Simulation summary

MnFeAl2F10 [C2/m, monoclinic] by SevenNet-l3i5 (machine-learned potential) → volume 12.5 Å³ per atom
Pt2Mo-type VNi2(001) surface [Immm, orthorhombic], film thickness 3.8 Å by DFT (PBE) → work function 4.61 eV
HgTe [F-43m, cubic] by PET-MAD-S 1.6 (machine-learned potential) → longitudinal speed of sound in a polycrystal 2.548 km/s, transverse speed of sound in a polycrystal 1.075 km/s, elastic Debye temperature 110.0 K; vs experiment: longitudinal speed of sound 2.76 km/s (298 K), Debye temperature 147 K
NaYAsBr(11-20) surface [R3m, rhombohedral], film thickness 8.2 Å by PET-OMat-S (machine-learned potential) → surface energy 0.58 J/m²
Bi2Sb2SeTe5 [C2/m, monoclinic], atomically thin sheet, thickness of 3 layers by r2SCAN+D3(BJ) → electron affinity 4.52 eV
rutile GeO2(001) surface [P42/mnm, tetragonal], film thickness 8.7 Å by r2SCAN+rVV10 → ionization energy 7.47 eV
alpha-MoCl3, Mo_{i}⁰, 32-site supercell by rVV10 → largest shift of a host atom 0.761 Å
HInO2(100) surface [Pmn21, orthorhombic], film thickness 6.6 Å by DFT (PBEsol) → surface energy 1.17 J/m²